| compound | case | method | remark | mean Born effective charge Z*_aa of Sr [e] | bb component of the Born effective charge tensor averaged over Sr sites [e] | mean strontium Born dynamical charge along c [e] | mean Born effective charge Z*_aa of Sn [e] | bb component of the Born effective charge tensor averaged over Sn sites [e] | mean tin Born dynamical charge along c [e] |
|---|---|---|---|---|---|---|---|---|---|
| perovskite polymorph of SrSnO₃ | (001) layer biaxially strained by -1%, P21/m space group, pseudocubic a axis no longer than b | PBEsol on r²SCAN+rVV10 geometries | not checked against measurements | 2.53 | 2.49 | 2.57 | 4.25 | 4.26 | 4.31 |